Computed values

formula, space group, case, functional, result
Co2YH4, #88, -, DFT-r2SCAN, density 6.07 g/cm³; signed distance to the hull of all other phases (positive above) 222 meV/atom; atomisation energy per atom 3.51 eV atom⁻¹; N(EF) 0.31 per eV per atom
TcNdB2O8, #2, no spin, r2SCAN+rVV10, density 3.93 g/cm³
GaNi2OF5, #31, -, r2SCAN+U, density 5.05 g/cm³; signed distance to the hull of all other phases (positive above) 9 meV/atom
CoK2F6, #225, -, r2SCAN+U, density 3.18 g/cm³; signed distance to the hull of all other phases (positive above) -77 meV/atom
FeReO4, I41md, -, r2SCAN+U, density 7.87 g/cm³; signed distance to the hull of all other phases (positive above) 52 meV/atom; N(EF) 0.16 per eV per atom
Cs3SbF6, R3, -, DFT-r2SCAN, density 4.47 g/cm³; signed distance to the hull of all other phases (positive above) 48 meV/atom; atomisation energy per atom 3.76 eV atom⁻¹
CoAg2F5, #15, -, DFT-PBEsol, density 6.01 g/cm³
In9Pb2Bi9, Pmm2, -, DFT-r2SCAN, density 7.09 g/cm³; signed distance to the hull of all other phases (positive above) 29 meV/atom; atomisation energy per atom 2.44 eV atom⁻¹; N(EF) 0.09 per eV per atom